Task: estimate the ωB97M-V/C-PCM//B3LYP-D4 result for H3O⁺-assisted hydrolytic Si–C bond rupture in aqueous medium (SiF3-CH2CH2SiH3 cluster for SiC or SiCO) (3 added explicit waters, c(etchant) = 1 mol/L, along the associative path) (remark: this method missed its lab check; in ωB97M-V/SMD it lies below a neighboring minimum, so is no barrier from that side; probably too high, as the hydronium must stay beside the bond).
Answer: Gibbs energy of the first transition state relative to the separated reactants (Si-O forms, 25 °C) 76.3 kJ/mol

Task: estimate the RPBE result for Ni diffusion along the coincidence interface of Rh(111) with β-Si3N4(0001) (matched at 25:3 surface cells, rotated by 30°, Si3N4 strained by 2% and 2%) (remark: the same calculation in r2SCAN missed its lab check; an idealized interface).
Answer: activation energy including any defect formation (along [-101]) 2.51 eV, activation energy including any defect formation (along [1-21]) 2.51 eV, activation energy in the easiest direction minus the bulk's -0.69 eV and activation energy in the easiest direction minus the bulk's, plus the segregation energy -0.99 eV

Q: What does RPBE + harmonic transition-state theory on rescaled r2SCAN geometries and vibrations give for interstitial oxygen diffusion in WN (tungsten nitride) (Pm-3m) (in its equilibrium configuration O kicks out a host N atom and occupies its site) (remark: not checked against measurements; the lowest interstitial has a host atom off its site, which may take a high barrier to reach; in the undisturbed crystal it would dissolve less, bind to vacancies much more strongly and perhaps move faster; the barrier for three-dimensional diffusion is at rougher settings; one hop wasn't confirmed by a DFT saddle, so a barrier may be higher; a lower path may have been missed; reaching this path from the most stable site may cost more)?
A: The log10 of the diffusivity in m²/s (100 °C) is -78.8, the log10 of the diffusivity in m²/s (400 °C) is -46.7, the log10 of the diffusivity in m²/s (800 °C) is -31.9, the activation energy of diffusion (Arrhenius slope at 400 °C) is 5.33 eV and the log10 of the diffusion prefactor D0 in m²/s (400 °C) is -6.8.

Q: What does LAK on r2SCAN geometries give for an O atom (bonded to 3 In and 1 Zn; 3.64 Å from the defect) at an O vacancy (charge +2; the missing O was bonded to 3 In; nearest metals In at 1.8 Å, In at 2.4 Å, In at 2.5 Å, In at 3.2 Å and In at 3.3 Å) in amorphous multicomponent oxide with In, Ga and Zn cations in a mole ratio of 10:1:1 (remark: such values missed their lab check; a learned potential made the glass)?
A: The quadrupole coupling C_Q of ¹⁷O is 3.09 MHz.